tetragonal VCuAl (P4/nmm) by PET-OMAD-S (machine-learned potential) => enthalpy of formation -0.2 eV/atom
orthorhombic SrYAgSSe2 (Cmcm) by MS1 (remark: doubtful: it includes the strain energy of another functional's geometry) => enthalpy of formation -1.7 eV/atom
monoclinic HfZr7Fe2Ni2As4 (Cm) by DFT-HSE06 (remark: doubtful: it includes the strain energy of another functional's geometry) => enthalpy of formation -0.7 eV/atom
orthorhombic Zr4IrPt3Ga2Al2 (Imm2) by DFT-r2SCAN => enthalpy of formation -1.0 eV/atom
PdCu4Zn5 (P4/mmm) by r2SCAN+D3(BJ) (remark: doubtful: it includes the strain energy of another functional's geometry) => enthalpy of formation -0.2 eV/atom
hexagonal TiCrAlC (P-6m2) by DFT (LDA) (remark: doubtful: it includes the strain energy of another functional's geometry) => enthalpy of formation -0.5 eV/atom
trigonal barium hydride nitride (Ba2NH) (P-3m1) by WC (remark: doubtful: it includes the strain energy of another functional's geometry) => enthalpy of formation -0.6 eV/atom
NiSn2 (Pnma) by MACE-MPA-0 (machine-learned potential) => enthalpy of formation -0.1 eV/atom
trigonal Lu2SnCl2 (P-3m1), freestanding sheet, 1-layer-thick film by GAM (remark: doubtful: it includes the strain energy of another functional's geometry) => enthalpy of formation -1.0 eV/atom
HfTi2Se6 (P-31c) by MACE-MPA-0 (machine-learned potential) (remark: doubtful: it includes the strain energy of another functional's geometry) => enthalpy of formation -1.2 eV/atom
Pd8In (I4/mmm) by N12 => enthalpy of formation -0.2 eV/atom
cubic Ba6ScPbO2 (Fm-3m) by DFT-PBEsol => enthalpy of formation -1.1 eV/atom
monoclinic Pd4AgAu2 (C2/c) by PET-OMAD-S (machine-learned potential) => enthalpy of formation -0.1 eV/atom
monoclinic FePd3Au (C2/c) by DFT-HSE06 (remark: doubtful: it includes the strain energy of another functional's geometry) => enthalpy of formation -0.3 eV/atom
tetragonal K2CuO2 (I4/mmm) by SevenNet-0 (machine-learned potential) => enthalpy of formation -1.1 eV/atom
rhombohedral Zr2VCu3 (R-3m) by PET-OMat-S (machine-learned potential) => enthalpy of formation 0.0 eV/atom
monoclinic Mo3S4Te2 (Cm) by r2SCAN+rVV10 => enthalpy of formation -0.8 eV/atom
orthorhombic Sr2Pd3P3 (Immm) by AM05 (remark: doubtful: it includes the strain energy of another functional's geometry) => enthalpy of formation -0.9 eV/atom
monoclinic In3GaAl4As8 (Pm) by DFT-PBEsol => enthalpy of formation -0.3 eV/atom
ScSbO4 (P21/c) by DFT-PBEsol => enthalpy of formation -2.4 eV/atom
rhombohedral Ca4S3 (R-3m) by DFT (LDA) (remark: doubtful: it includes the strain energy of another functional's geometry) => enthalpy of formation -2.0 eV/atom
monoclinic AgAuAsPO4 (Pm) by r2SCAN+D3(BJ) => enthalpy of formation -1.0 eV/atom
monoclinic Mg2Hg2Zn3CdS8 (Pm) by MACE-MPA-0 (machine-learned potential) => enthalpy of formation -0.8 eV/atom
trigonal Pd3AgCu3AuIn4 (P3m1) by AM05 (remark: doubtful: it includes the strain energy of another functional's geometry) => enthalpy of formation -0.2 eV/atom